Simulation summary

1. initially bare MgO(100), then modified (O replaced by 2 F: 2.8 per nm²), recoil ejection of Mg from the surface, kick along the outward normal to the Mg atom, which has 4 Mg-F bonds to the surface and is outermost, 1.41 nm² cell at 0 K, one trajectory after a recoil of 16.22 eV: r²SCAN molecular dynamics Mg height change z(46.64 fs) − z(0) 3.56 Å, Mg height change z(56.58 fs) − z(0) 4.01 Å